amorphous Sb17Ge5Se58Te20; r2SCAN+rVV10 (remark: a learned potential made the glass); mean Born charge of Ge 2.62 e; mean Born charge of Sb 3.15 e; mean Born charge of Se -1.43 e; mean Born charge of Te 0.83 e
glassy Ni55P23Ta17W5; DFT (r2SCAN) (remark: a learned potential made the glass); density 10.624 g/cm^3; average coordination number Z 11.583; average bond distance 2.563 Å; energy of formation from the elements -0.367 eV/atom
amorphous Ge48In11S25Se16; r2SCAN+rVV10 (remark: a learned potential made the glass); density 4.67 g/cm^3
Si15Sb9Te76 glass; DFT (r2SCAN) (remark: a learned potential made the glass); εs 21.035
71HfO2–21.9Lu2O3–7.1Al2O3 glass (mol%); r2SCAN+rVV10 (remark: a learned potential made the glass; this method failed its lab check; its conductivities tend to be low); thermal conductivity at 100 K from Allen-Feldman theory 0.378 W/m·K; thermal conductivity at 150 K from Allen-Feldman theory 0.514 W/m·K; thermal conductivity at 200 K from Allen-Feldman theory 0.618 W/m·K; thermal conductivity at 250 K from Allen-Feldman theory 0.695 W/m·K; thermal conductivity at 400 K from Allen-Feldman theory 0.819 W/m·K; thermal conductivity at 500 K from Allen-Feldman theory 0.857 W/m·K
49.3La2O3–32.8SiO2–17.9HfO2 glass (mol%); r2SCAN+rVV10 (remark: a learned potential made the glass); density 5.959 g/cm^3; modulus of elasticity 83.174 GPa; average number of nearest neighbors per cation 6.128; average bond distance 2.316 Å; energy of formation from the elements -3.606 eV/atom
47.1In2O3–32.4ZnO–20.6SnO2 glass (mol%); r2SCAN+rVV10 (remark: a learned potential made the glass); high-frequency relative permittivity (ε∞) 4.46; ε(0) 15.6
glassy Fe63.8P15V11.2C10; DFT (r2SCAN) (remark: a learned potential made the glass; this method failed its lab check); lattice component of the thermal conductivity at 300 K 0.81 W/m·K